Simulation summary

formula; space group; system; method; remark; result
ZrSiO4; I41/amd; W on Zr's site, in the growth that favours it most, with chemical potentials relative to the elements of -0.04 eV for W and -5.22 eV for Zr; r²SCAN with HSE06 band edges; not checked against measurements; "charge-state +2 formation energy (EF at the VB maximum) -4.57 eV; charge-state +1 formation energy (EF at the VB maximum) -1.90 eV; charge-state 0 formation energy (EF at the VB maximum) 2.10 eV; charge-state -1 formation energy (EF at the VB maximum) 8.03 eV; charge-state -2 formation energy (EF at the VB maximum) 14.67 eV; formation energy with the Fermi level at midgap 1.33 eV"
GaN(0001) at an Cl coverage of 3/4 relative to the outermost Ga atoms; -; one impact of a neutral 35 eV Ar atom, at normal incidence, aiming point 0.1 Å from the highest-lying atom (Cl), impact line 0.13 Å from Cl 2.1 Å higher than the top and 0.40 Å from Ga at the top, slab temperature 0 K, depths taken below the host's highest atom, negative above it; r²SCAN molecular dynamics; one trajectory, not a mean; kinetic energy (KE) of the substrate atoms at a simulation time of 537.4 fs 10.95 eV
clean α-Al₂O₃(11̄02) surface; -; ordered monolayer of the phosphonic acid C4H11O3P (R-PO(OH)2 → RPO3H* + H*, R = butyl, H* on a surface anion), packing density 4.11 molecules/nm², 1 per supercell; optB88-vdW on rev-vdW-DF2 geometries; not checked against measurements; per-molecule reaction energy ΔEr (from the uncoated surface and gaseous reactant, ΔEr < 0 favorable) -4.51 eV
polar orthorhombic (Pca21) HfO2 with Gd on 6.25% of the cation sites and compensating vacancies on 1.56% of the O sites; -; (111) film at -3% biaxial strain, one quasi-random Hf30Gd2O63 cell, uniform polarization reversal with oxygen crossing the cation planes, through Pbcm; LDA; not checked against measurements; "polarization switching barrier 134.0 meV per formula unit; energy difference between the reversed and initial states at fixed dopant positions 11.4 meV per formula unit; half the switched polarization along c 65.6 μC/cm2"
beta-trisilicon tetranitride; -; Nb_Si, charge -1, spin 1, about Cs symmetry, nucleus: Si with 4 N at 1.67 to 1.76 Å, 3.02 Å from the atom with the most spin, mean of 2 alike; HSE; the isotropic part lacks core polarization; "eigenvalue of A(²⁹Si) closest to zero -9.44 MHz; ²⁹Si A-tensor principal component of second-largest magnitude -10.7 MHz; largest-magnitude principal value of the ²⁹Si hyperfine tensor -11.1 MHz"
bare Al(111); -; ordered monolayer of the phosphonic acid C6H7O3P (R-PO(OH)2 → RPO3* + H2, R = phenyl), 3.63 molecules per nm², 1 per cell; rev-vdW-DF2; "this kind of calculation missed its lab check; such changes were mostly too negative; a thicker slab binds a little more weakly"; WF shift vs. uncoated substrate -1.24 eV
single W atom on suspended single-layer 1H-TaS₂ with one V_S in the top face; -; -; rev-vdW-DF2; not checked against measurements; permeation barrier across the sheet, referenced to the lowest-energy site 1.99 eV
vapor-phase conversion of Mo(CH₂CHCHCH₂)₂ into MoH(CH₂CHCHCH₂)₂(CH₃) via CH₄ oxidative addition; -; -; transition-state theory with Eckart tunneling on PW6B95-D3(BJ)//ωB97X-D3(BJ); "the same calculation in ωB97M-V missed its lab check on rates; one step's saddle wasn't found in DFT; needs a change of spin, so may be far slower; another path, which needs no crossing of spins, may set the rate; may be far slower at low pressure"; "log10 of the high-pressure-limit rate constant (cm³ molecule⁻¹ s⁻¹) for the singlet pathway at 100 °C -16.9; log10 of the high-pressure-limit rate constant (cm³ molecule⁻¹ s⁻¹) for the singlet pathway at 200 °C -16.3; log10 of the high-pressure-limit rate constant (cm³ molecule⁻¹ s⁻¹) for the singlet pathway at 300 °C -15.9; log10 of the high-pressure-limit rate constant (cm³ molecule⁻¹ s⁻¹) for the singlet pathway at 400 °C -15.6"
gas-phase abstraction SiH(N(CH3)2)3 + CH3 → Si(N(CH3)2)3 + CH4; -; -; PW6B95-D3(BJ)//ωB97X-D3(BJ); -; ΔHr(T = 298 K) -52.4 kJ mol⁻¹
[NbO(C₂H₃O₂)(C₂H₄O₂)(OH)₂(H₂O)] in aqueous solution; -; "distorted octahedral, singlet, ligand bound by 2 carboxyl O, protonated at carboxyl O; ligand, in any protonation state: acetate"; B3LYP-D4/C-PCM with no outer waters; -; "bond length r(O-H) at the H bearing the most positive charge 0.971 angstrom; zero-point energy correction 437.9 kJ mol⁻¹; CN_Nb 6"
reaction Co(iPr-amd)2(g) + Si2H6(g) → CoSi2(s) + 4 CH3CCH(g) + 2 CH3CN(g) + 9 H2(g) + N2(g); -; iPr-amd: N,N'-diisopropylacetamidinate; rev-vdW-DF2; this method missed its lab check, putting depositions too far uphill; "ΔEel for the reaction 10.67 eV; Gibbs free energy change at 200 °C for gaseous reactants and products each at 1 bar -0.93 eV; Gibbs free energy change at 300 °C for gaseous reactants and products each at 1 bar -2.93 eV; Gibbs free energy change at 400 °C for gaseous reactants and products each at 1 bar -4.93 eV"
β-gallium sesquioxide; -; S_O–Vac_Ga complex, with the Ga site 4-coordinated by O (⟨d⟩ = 1.84 Å) and the O site 3-coordinated by Ga (⟨d⟩ = 1.91 Å), net spin moment 0 μ_B at q = -1, 1 μ_B at q = -2, q = -1 metastable; DD-r²SCAN; "the same atoms are lower as another defect; a lower electronic state was found; one charge is never the lowest (negative U); such values missed their lab check"; vertical absorption energy for exciting an electron from the defect at charge -2 to the conduction band 4.74 eV